Computed values

Task: estimate the HSE06 result for the complex formed by a Si monovacancy and a C-on-Si antisite defect in 4H-SiC (space group P6₃mc, No. 186) (4H polytype, charge -1, spin 3/2, on the hexagonal site of Si and the quasi-cubic site of Si, about Cs symmetry, nucleus: C with 3 Si at 1.82 to 1.84 Å, 3.41 Å from the atom with the most spin, mean of 2 alike).
Answer: ¹³C hyperfine A-tensor eigenvalue closest to zero 25.9 MHz, ¹³C hyperfine principal value A2 (intermediate in magnitude) 26.1 MHz, principal ¹³C hyperfine coupling constant of largest magnitude 75.2 MHz and core contribution to A_iso(¹³C) -18.8 MHz